Hf-Ta-Au compound Hf₂TaAu (space group P4/mmm), neutral Au-on-Ta antisite (Au(Ta)), 32-atom cell, from the pure elements by r2SCAN+rVV10+SOC (remark: doubtful: it includes the strain energy of another functional's geometry) => formation enthalpy -0.66 eV
calcium iridium boride CaIr₂B₂, thin (010)-oriented layer, about 9 Å thick, with Gd for the outermost Ca by hybrid DFT (HSE06) => density of states within about 0.2 eV of the Fermi energy 0.240 states/eV per atom, spin polarization near the Fermi level 3.31 %, maximum local spin moment 7.076 μB
Cr-Ni-Cu compound CrNi₅Cu₂ (space group I4/mmm) by DFT (r2SCAN) => density of states within about 0.4 eV of the Fermi energy 0.917 states/eV per atom, spin polarization near the Fermi level -5.27 %, maximum local spin moment 2.393 μB
CaCuPtGe2 (space group I-4m2), (100) surface, 8.4 Å film by DFT (r2SCAN) => mean nearest-neighbor separation 2.544 Å, film thickness (nucleus to nucleus) 7.079 Å, minimum interatomic distance 2.405 Å
ScOCl (space group Pmmn), 2D sheet, 2 layers by SG4 => ionization energy 8.14 eV
PtAg (space group R-3m), (10-11) surface, 7.2 Å film by HSEsol => computed bandgap 0.00 eV
Fe₂MnGeN (space group I4/mcm) by WC (remark: not the ground state) => magnetic moment per atom 0.21 μ_B/atom
La₆BiAs₃Te₂ (space group P1̄), neutral As vacancy (V(As)) (site 1 of 2), 36-atom cell by DFT (LDA) => density of states within about 0.4 eV of the Fermi energy 0.426 states/eV per atom
Mg-Zr-Rh-Cu compound MgZrRhCu (space group F4̄3m), neutral Cu-on-Mg antisite (Cu(Mg)), 32-atom cell by DFT (PBEsol) => density of states within about 0.4 eV of the Fermi energy 0.720 states/eV per atom
yttrium scandium selenide Y₄ScSe₄ (space group I4/m) by SevenNet-l3i5 (machine-learned potential) => elastic stiffness c44 17.21 GPa, Voigt-Reuss-Hill Poisson ratio ν_VRH 0.306, polycrystalline longitudinal elastic wave velocity vl 4.598 km s⁻¹, vt (polycrystal) 2.431 km s⁻¹, elastic Debye temperature θD 278.0 K
NaLiMnI₃Br (space group P1) by PET-OMat-S (machine-learned potential) => E_form -1.11 eV atom⁻¹
cesium beryllium copper sulfide CsBeCuS₂ (space group Cmme), Ga replacing Be (Ga(Be)), 1 in 8 by MS0 (remark: doubtful: it includes the strain energy of another functional's geometry) => substitution energy 2.47 eV